Computed values

compound & symmetry & system & functional & remark & result \\
\hline
NiLiGe$_2$O$_6$ & No. 21 & - & PBE+U & - & net magnetic moment μ 0.00 Bohr magnetons per atom \\
CaCdCo5Zn5 & P3m1 & - & MACE-MPA-0 (machine-learned potential) & - & cell volume per atom 15.1 Å³/atom \\
SnAuIn$_3$ & No. 8 & - & DFT-LDA & - & density of electronic states g(E) within roughly 0.2 eV on either side of the Fermi level 0.475 states/eV per atom \\
GaSbTe$_3$ & No. 9 & - & PBE+D3(BJ) & - & calculated energy gap 0.65 eV \\
AgCrSSe & R3m & +0.5% uniaxial strain along [0001] & GGA-PBEsol & - & largest local spin magnetic moment μ$_{spin}$ 2.711 Bohr magnetons; energy relative to the unstrained structure 0.135 meV per atom; uniaxial stress (+ tensile, − compressive) 0.491 GPa \\
Mo$_2$W$_2$Nb & No. 69 & +2% (100) biaxial strain, out-of-plane dimension fixed & PET-MAD-S 1.6 (machine-learned potential) & - & energy relative to the unstrained structure 17.45 meV per atom; avg. in-plane stress (+ = tension) 8.491 GPa \\
Mo$_2$WNbSe$_8$ & No. 187 & - & rVV10 & - & calculated energy gap 0.00 eV \\
Sc$_2$Pb$_3$O$_5$F$_2$ & No. 139 & - & GGA-PBEsol & doubtful & harmonic average of the effective mass of holes over crystal directions 0.815 mₑ \\